r2SCAN meta-GGA gives YZrAs2 [Fd-3m] a ΔH_f of -1.5 eV per atom. r²SCAN+rVV10 gives HfSn2O6 [Pbcn, #60] a theoretical minimum direct band gap of 3.25 eV. r2SCAN meta-GGA gives the (100) surface of Na8Ta9N18 [C2/m] a work function φ of 4.3 eV. r²SCAN+rVV10 gives ordered K0.25Na0.75GaTe2 [Cc, #9] a ΔH_f of -0.7 eV per atom. r²SCAN+rVV10 predicts that SrAg2Au4 [I4/mmm, #139] has an elongation of the Wulff shape of 1.07, a flatness of the equilibrium crystal habit of 1, a relative area of the most exposed facet family in the Wulff construction of 26 %, a weighted surface energy γ̄ (Wulff shape) of 1.06 J/m^2, a formation energy E_f of 5 nm NPs of -0.206 eV per atom and an equilibrium crystal shape (ECS) sphericity Ψ of 0.97. r²SCAN+rVV10 gives Mo2CCl2 [P-3m1, #164] an elastic shear modulus of 29 GPa and a Young's modulus of 75 GPa. r²SCAN+rVV10 gives Mg2InVN4(112) surface [I-42m, #121] a surface energy of 2.2 J/m^2. r2SCAN meta-GGA gives the (211) surface of ScNi4Ge2 [P42/mnm] (no spin) a surface energy of 1.7 J/m^2. r2SCAN meta-GGA predicts that H_i in NaAuIn3Bi [Cmcm, #63] has a binding energy (BE) of one additional H atom of -0.53 eV, a volume occupied by a single inserted H atom of 15.8 Å³ and a total magnetic moment of the cell with one extra H atom relative to the pristine cell of 0.00 μB. r2SCAN meta-GGA gives Sc2Os [I4/mmm, #139] a theoretical density of 7.67 g/cm3, an E_hull (compound itself excluded from the hull) of -20 meV/atom, a cohesive energy (E_coh) of 5.83 eV per atom and a DOS at the Fermi level of 0.31 per eV per atom. r2SCAN meta-GGA gives Zr5Ge3 [P63/mcm, #193] a volume per atom of 20 A^3/atom. r2SCAN meta-GGA predicts that Ca2MnO3 [P-3m1, #164] has an elastic shear modulus of 64 GPa and a Young's modulus of 166 GPa. r²SCAN+rVV10 gives the (11-20) surface of Na3(OH)Te [R3m] a surface energy of 0.3 J/m^2. r2SCAN meta-GGA predicts that TiTaVIr3Ge2Bi [Cm, #8] has a ΔH_f of -0.6 eV per atom. a learned potential, on slabs that it relaxed and DFT didn't predicts that La5Ga12 [R-3m, #166] (face: (0 0 1)) has a mean surface energy γ of the equilibrium morphology (slabs relaxed by ML force field, not by DFT) of 1.14 J/m^2, a fractional contribution of the dominant facet family to the Wulff surface area, using MLFF-relaxed rather than DFT-relaxed slabs of 33 %, an equilibrium crystal shape (ECS) flatness (slabs relaxed by ML potential, not DFT) of 1.12, an equilibrium morphology elongation (slabs optimised with an ML potential, not with DFT) of 1 and a Wulff shape sphericity (MLIP-relaxed slabs, no DFT relaxation) of 0.93. r²SCAN+rVV10 gives Cs4MgCd5Te2S6 [P21] an elastic shear modulus of 11 GPa and a Young's modulus of 29 GPa. r2SCAN meta-GGA gives LiTiRhGe [F-43m] a theoretical density of 7.03 g/cm3, an E_hull (compound itself excluded from the hull) of -84 meV/atom and a cohesive energy (E_coh) of 4.67 eV per atom. r2SCAN meta-GGA gives Co2SiP5 [C2/m, #12] a compression modulus of 150 GPa. r2SCAN meta-GGA gives Cu2BeGeS4 [I-4] a ΔH_f of -0.6 eV per atom. r2SCAN meta-GGA predicts that NaCuZnSiS4(100) surface [I-4, #82] has a surface energy of 0.4 J/m^2. r2SCAN meta-GGA predicts that the (010) surface of Ni3B [Pnma] (no spin) has a work function φ of 4.3 eV. r2SCAN meta-GGA gives H_i in Sc3MgSb3Te [P4/mmm, #123] a total magnetic moment of the cell with one extra H atom relative to the pristine cell of 0.00 μB. r2SCAN meta-GGA predicts that AlRhF6(02-21) surface [R-3, #148] has a surface energy of 1.2 J/m^2. r2SCAN meta-GGA gives the (010) surface of Mn3Ga2Al [Cmmm] a work function φ of 4.4 eV.